Calculated properties

Compound; Space group; System; Functional; Remark; Result
amorphous InGaZnO4 of low density (5.24 g/cm³); -; "O atom (bonded to 1 In and 2 Ga; 2.79 Å from the defect) at an O vacancy holding one H (charge -1; as H on metal; the missing O was bonded to 2 Ga and 1 Zn; nearest metals Ga at 1.8 Å, Zn at 2.0 Å, Ga at 2.8 Å, Zn at 3.1 Å and Zn at 3.6 Å)"; r²SCAN; "such values missed their lab check; a learned potential made the glass; it may ionize in a larger cell; metals trap two of the electrons, and in HSE06 such forms are almost never as stable as charge +1"; "NQCC C_Q for ¹⁷O 5.10 MHz; asymmetry η_Q of the quadrupole coupling tensor 0.36"
amorphous In-Ga-Zn oxide (In:Ga:Zn = 3:1:1); -; "In atom (bonded to 6 O; 3.78 Å from the defect) at interstitial H (charge -1; as a hydroxyl; nearest metals Ga at 2.5 Å, In at 2.7 Å, In at 3.0 Å, In at 3.0 Å and In at 3.3 Å)"; r²SCAN; "not checked against measurements; a learned potential made the glass; it may ionize in a larger cell; metals trap two of the electrons, and in HSE06 such forms are almost never as stable as charge +1; includes a lasting rearrangement of the glass; without the cell's charged background, about 0.2 eV higher per unit of positive charge; with the core hole its sign may differ"; "initial-state In 1s binding energy relative to the average for indium in the defect-free film -0.28 eV; initial-state chemical shift of the In 1s XPS binding energy from the same atom's defect-free value -0.12 eV"
Ta(CH3)2Cl(ads) → Ta(CH3)Cl(ads) + CH3(ads) on ε-TaN(10-11) (N termination); -; -; harmonic transition-state theory on r2SCAN+rVV10//rev-vdW-DF2; the same calculation in rev-vdW-DF2 missed its lab check on barriers; "log10 of the forward rate constant in s⁻¹ at 200 °C 10.8; log10 of the forward rate constant in s⁻¹ at 300 °C 11.2; log10 of the forward rate constant in s⁻¹ at 400 °C 11.5; log10 of the reverse rate constant in s⁻¹ at 300 °C, per site at unit coverages 7.1"
Ru(0001)-(2×2) with 0.25 ML of O in hcp sites; -; "surface Ru atom (bonded to H and 9 Ru, and to 2 B of the adsorbate; 1.1 Å below the adsorbate-free surface's top heavy atom) beside reacted B2H6 (split into B2H5 (on Ru) and H (on Ru)), coverage 0.99 per nm²"; r2SCAN ΔSCF on r2SCAN+rVV10 geometries; "its lab check passed, but had no case like this; other products may be lower"; "binding energy E_b of the ruthenium 3d5/2 level with respect to the Fermi energy after calibration to one experimental line 279.76 eV; Ru 3d5/2 core-level shift with respect to the substrate line -0.24 eV; ΔBE_initial(Ru 3d5/2) vs. substrate peak -0.32 eV; relaxation contribution to the Ru 3d5/2 chemical shift with respect to the substrate peak 0.08 eV"
gas-phase reaction Sb(OEt)3 + NH3 → Sb(NH2)(OEt)2 + EtOH; -; -; PBE0-D3(BJ); -; "magnitude of the imaginary frequency at the transition state 280 cm^-1; transition-state N-H bond length (bond being broken) 1.466 angstrom; transition-state Sb-O bond length (bond being broken) 2.235 angstrom; d(O-H) of the forming bond in the transition state 1.073 angstrom; d(Sb-N) of the forming bond in the transition state 2.204 angstrom"
bcc tungsten (110) junction containing 7 fluorine atoms per square nanometre at the interface; -; listed from the bottom up, close-packed rows parallel; r²SCAN; an idealized interface; "mean net Bader charge on interlayer F -0.75 e; smallest distance between an fluorine atom and any tungsten atom 2.05 angstrom"
non-crystalline SiO2 with 1 mol of OH per 6 mol of Si (simulation cell Si36O75H6); -; one triplet O2 molecule, at one cell's lowest site, centred 2.9 Å from the nearest atom of the undisturbed glass, closest contact O to H 2.89 Å, at rest; r2SCAN+rVV10; "the glass is a bond-switching model; the search can miss sites where the gas takes an electron or reacts"; "highest harmonic frequency of the guest (host atoms fixed) 1630 cm^-1; harmonic vibrational frequency of the guest's 2nd highest mode with the glass atoms frozen 110 cm^-1; 3rd highest harmonic frequency of the guest (host atoms fixed) 100 cm^-1; 4th highest harmonic eigenfrequency of the guest with the glass immobilised 70 cm^-1; 5th highest harmonic eigenfrequency of the guest with the glass immobilised 50 cm^-1; 6th highest harmonic eigenfrequency of the guest with the glass immobilised 40 cm^-1"
C2H5 adsorbate on the Al/Ir-terminated IrAl(110) facet; -; -; rev-vdW-DF2; -; "net Bader charge of the adsorbate -0.17 e; Δφ on adsorption at 1.02 nm² per adsorbate -0.23 eV; top harmonic vibrational frequency of the adsorbed species 2984 cm^-1"
La4Pb3; I-43d, no. 220; r2SCAN structure; HSE06; "its Fermi surface is small, so slight doping could change this greatly; it has a gap, or nearly one, in some functional, so may be no metal"; resistivity–mean free path product, constant-λ approximation 617 ×10⁻¹⁶ Ω m²
the reaction acac* + H2O* → Hacac* + OH* on Ir(111); -; Hacac: acetylacetone (enol), acac: acetylacetonate; RPBE//rev-vdW-DF2; the top lies below the separated reactants or products; transition-state energy relative to the separately adsorbed reactants 0.34 eV
Hf-substituted R3m InGaZnO4 (Ga-site fraction 6.25%, dopant density 7.7×10²⁰ cm⁻³); -; crystal with Ga and Zn in separate layers, periodic array of neutral dopants, at the undoped r2SCAN lattice, no spin-orbit coupling; r²SCAN; not checked against measurements; cell volume times rms matrix element of the dopant potential between conduction states separated by 0.60 Å⁻¹ and lying 1.09 eV from the band edge 31 eV Å³
c-In2O3; -; Ti_In-O_i complex, charge 0, spin 1/2, on the In site with 6 O at a mean 2.19 Å, about C1 symmetry, nucleus: Ti with 7 O at 1.85 to 2.23 Å, part of the defect, 1.85 Å from the atom with the most spin; r2SCAN on HSE06 geometries; "transition-metal guests' couplings missed their lab check; this charge is never the stable one; much of the isotropic part may be the PAW potential's error; the orbital term is left out, and may be large; in a test radical the isotropic part was over 25% off the all-electron value"; ⁴⁷Ti isotropic hyperfine coupling constant 6.43 MHz
amorphous indium gallium zinc oxide with an atomic ratio of In:Ga:Zn = 1:1:4; -; "Ga atom (neighbours O at 1.85, 1.86 and 1.87 Å; nearest metal Zn at 2.90 Å; 1.76 Å from the defect) with the most spin in its sphere at an O vacancy holding one H (charge 0; as H on metal; the missing O was bonded to 1 Ga and 2 Zn; nearest metals Ga at 1.8 Å, Zn at 1.9 Å, Zn at 2.1 Å, Zn at 3.2 Å and Zn at 3.2 Å)"; r²SCAN; "a learned potential made the glass; this form is never the stable one in HSE06"; "l = 0 component of the spin population in the atom's PAW augmentation sphere 0.099 electrons; n_p↑ − n_p↓ within the atomic PAW sphere 0.109 electrons; n_d↑ − n_d↓ in the atom's PAW sphere 0.007 electrons"
TiN; Fm-3m, no. 225; close-packed A-type ledge, whose riser is a square microfacet, on the (111) face (nitrogen termination), unreconstructed, one layer high, from the vicinal (113) surface with terraces 4.3 Å wide, second lowest-energy edge termination in PBEsol at midway chemical potentials, whose least coordinated atom is Ti with 3 neighbours, with 1.3 fewer N atoms per period than the crystal and its terraces would have; RPBE on rescaled PBEsol geometries; "the same calculation in r2SCAN+rVV10 missed its lab check; the unreconstructed terrace may be unstable against steps"; "step formation energy per period at chemical potentials midway between the elemental limits -257 meV; E_step per unit length (μ midway between the pure-element limits) -85.1 meV/Å; ledge energy per edge period in equilibrium with a pure titanium reservoir -2303 meV; ledge energy per edge period in equilibrium with a pure nitrogen reservoir 1789 meV"
180° domain wall on the (100) plane of Pca2_1 HfO2; -; with the tetragonal pattern kept and the polar layers in register, strained across the polar axis by 0% along a and +1.5% along b; r2SCAN+rVV10; -; "mean Hf bond length inside a domain 2.150 angstrom; avg. Hf bond length, DW region 2.145 angstrom; average Hf bond length in the activated state for wall propagation 2.157 angstrom"
hydroxylated Al2O3(0001) facet (alpha phase, bridge-site OH at 15.3 per nm²); -; etch step *Al + *OH + HF(g) + NH3(g) → *Al-F + H2O(g) + NH3(g) (HF turning OH into H2O, with NH3 as the proton's relay), 1.37 nm² cell; RPBE//r2SCAN+rVV10; not checked against measurements; "co-adsorption energy of both molecules before reaction (negative if bound) -0.65 eV; reaction energy from the separated reactants to the separated products, at the best site found -0.83 eV"
Si-N cleavage reaction in the SiN_x wet etch by aqueous HCl (model cluster Si(NH2)2(OH)-NHSiH3); -; 3 further explicit waters, etchant at 1 mol/L, its parts already together, associative path; r2SCAN-D4/SMD//B3LYP-D4; this method missed its lab check; "Gibbs free energy of the reactant complex relative to the separated reactants at 25 °C -34.0 kJ mol⁻¹; Gibbs activation energy ΔG‡ of TS1 measured from the separate reactants (3 H transfers with formation of the Si-O bond, 25 °C) 12.5 kJ mol⁻¹; ΔG of the first intermediate (adduct) vs. separated reactants at 25 °C -84.1 kJ mol⁻¹; ΔG(TS2, 3 H transfers) vs. separated reactants at 25 °C -7.8 kJ mol⁻¹; Gibbs free energy of the second intermediate (adduct) relative to the separated reactants at 25 °C -51.6 kJ mol⁻¹; Gibbs free energy of TS3 (Si-Cl bond formation) relative to the separated reactants at 25 °C 23.9 kJ mol⁻¹"
two-atom system of uncharged H and He in free space; -; lowest electronic state found, spin-unrestricted; scalar-relativistic r2SCAN; -; "number of unpaired electrons (n_α − n_β) at r = 2 Å 1; number of unpaired electrons (n_α − n_β) at r = 2.2 Å 1"
Si(111):F with one F per top Si; -; etch step (*Si)3SiF + HF(g) → (*Si)2SiF2 + *SiH (HF breaking the Si-Si back bond), 1.15 nm² cell; r2SCAN+rVV10; -; "new silicon–fluorine bond length in the product 1.60 angstrom; new silicon–hydrogen bond length in the product 1.50 angstrom"
gaseous BH2(NH3); -; name: amminedihydridoboron; ωB97X-D3(BJ); -; "Hirshfeld charge of the boron atom -0.18 e; q_Hirshfeld of each terminal H on the central B -0.11 e; Hirshfeld charge on the NH3 ligand 0.40 e; spin population (Hirshfeld) of the boron atom 0.77; Hirshfeld spin population of each monatomic H ligand on the central B 0.05; integrated Hirshfeld spin density on the NH₃ ligand 0.12"
wurtzite AlN with Ga on 8.33% of the cation sites and Gd on 8.33% of the cation sites; -; stress-free, one quasi-random Al40Ga4Gd4N48 cell; r2SCAN+rVV10; -; "mean Z*_⊥(N), perpendicular to c -2.62 e; average Born effective charge of N along the c axis -2.76 e"
gas-phase reaction La(iPrCp)3 + NH3 → La(iPrCp)2(NH2) + iPrCpH; -; -; PBE0-D3(BJ); -; "magnitude of the imaginary frequency at the transition state 542 cm^-1; transition-state N-H bond length (bond being broken) 1.642 angstrom; transition-state La-C bond length (bond being broken) 3.127 angstrom; d(C-H) of the forming bond in the transition state 1.243 angstrom; d(La-N) of the forming bond in the transition state 2.398 angstrom"
amorphous In-Ga-Zn oxide (In:Ga:Zn = 3:1:2); -; "In atom (neighbours O at 2.11, 2.13, 2.27, 2.30 and 2.34 Å; H at 1.85 Å; nearest metal Zn at 3.05 Å; 1.85 Å from the defect) at an O vacancy holding one H (charge -1; as H on metal; the missing O was bonded to 4 In; nearest metals In at 1.9 Å, In at 2.0 Å, In at 2.3 Å, In at 2.3 Å and Ga at 3.5 Å)"; r²SCAN; "not checked against measurements; a learned potential made the glass; metals trap two of the electrons, and in HSE06 such forms are almost never as stable as charge +1; without the cell's charged background, about 0.2 eV higher per unit of positive charge; with the core hole its sign may differ"; "initial-state In 1s binding energy relative to the average for indium in the defect-free film 0.33 eV; initial-state chemical shift of the In 1s XPS binding energy from the same atom's defect-free value -0.01 eV"
Si0.5Ge0.5(100)-(2×1), with one H on each dimer atom; -; band of the Ge-H stretch of GeH bonded to Ge and two Si (one mode per cell) at the reacting site after the step Si-H* + HfCl4 → Si-HfCl3* + HCl, 1.2 nm² cell; r2SCAN+rVV10; "one random arrangement of the alloy; the product may have lower forms"; "average length of the stretching bonds 1.537 angstrom; longitudinal interatomic force constant (Cartesian IFC) of the bond 15.3 eV/Å²"
V_O at the 180° (100) domain wall in orthorhombic Pca2_1 Hf0.5Zr0.5O2; -; with the tetragonal pattern kept and the polar layers in register, cations ordered in planes that alternate along c, charge 0, defect at (0.25, 0.25, 0.25) of the non-polar parent's cell, 4-fold O site, one defect per 51 Å² of wall; LDA on r2SCAN+rVV10 geometries; "not checked against measurements; the fixed cell favours places midway through a step"; E_bind (defect–wall, positive when attractive) 0.009 eV
O vacancy with added F near the amorphous Al2O3/amorphous InGaZnO4 interface; -; 2.5 Å into the amorphous InGaZnO4 from interface 2; r²SCAN; "one site in one model; a nearby site is lower; a lower state of another sort isn't counted; a lower structure may be missing; not checked against measurements"; "detachment energy of fluorine as a free atom when the Fermi level lies at the valence band edge of amorphous InGaZnO4 3.89 eV; detachment energy of fluorine as a free atom when the Fermi level lies at midgap of amorphous InGaZnO4 4.64 eV"
electron-induced cleavage of a free GeF(NH2)2 molecule into neutral GeF(NH2), the NH2⁺ fragment ion and 2 outgoing electrons; -; -; B2GP-PLYP-D3(BJ)//ωB97X-D3(BJ); not checked against measurements; minimum energy thermochemically required for the reaction at 0 K 12.44 eV
Be-doped rock-salt MgO (2 Be replacing Mg in 16 formula units); -; one quasi-random cell, (111) film clamped to the lattice of VN, space group P1; LDA; not checked against measurements; "total-energy difference (strained minus stress-free cell) 21.5 meV per formula unit; avg. in-plane stress (tensile +, compressive −) -9.0 GPa; biaxial strain (positive = tensile) -2.26 %"
one added water molecule (whole or as two hydroxyls) in amorphous In-Zn oxide (In:Zn = 2:1); -; at a site beside a void where it rests at charge 0 as two hydroxyls, with O bonded to Zn at 1.94 Å, In at 2.18 Å, Zn at 2.23 Å, and O bonded to Zn at 2.20 Å, In at 2.20 Å, In at 2.21 Å; HSE06; "a learned potential made the glass; not checked against measurements, and a related check on crystals missed; one site in one model"; dissociation energy ΔE_diss (intact molecule → two hydroxyls) -0.44 eV
one Al atom on free-standing monolayer 1H-MoSe2 with one Mo vacancy; -; -; rev-vdW-DF2 on r2SCAN+rVV10 geometries; the same calculation in r2SCAN+rVV10 missed its lab check; "binding strength at the deepest site, measured from the isolated atom (positive if bound) 6.41 eV; energy relative to an adatom on the pristine sheet at its deepest site -5.14 eV"
bare NiSi(010), in the setting Pnma, whose b is the shortest axis; -; C atom (bonded to 2 H and 2 C) of intact adsorbed EtCOOH, coverage 0.89 per nm²; r2SCAN+rVV10; "the thin slab distorts; the surface is metastable, as it has a lower form; at best metastable, as a reacted form is lower; a bond of the surface opens"; "length of the C–H bond 1.10 angstrom; interatomic distance between bonded C atoms 1.52 angstrom; z − z(top heavy atom of the adsorbate-free surface) 3.0 angstrom"
gas-phase dissociative electron attachment e⁻ + GaCl2(NMe3) → GaCl(NMe3)⁻ + Cl; -; -; r2SCAN-D4//ωB97X-D3(BJ); not checked against measurements; minimum energy thermochemically required for the reaction at 0 K 2.82 eV